First-principles data

- FeZn2 [Cmcm]: DFT-PBEsol net magnetic moment μ 0.74 μB/atom